When monoclinic Mg₃CdHg₂Te₆ [No. 12] is calculated with DFT (PBEsol), the hole conductivity effective mass (directional harmonic mean) is 0.592 m₀. When tetragonal FrCsAt₂ [No. 123] is calculated with r2SCAN+rVV10+SOC, the hole conductivity effective mass (directional harmonic mean) is 0.493 m₀.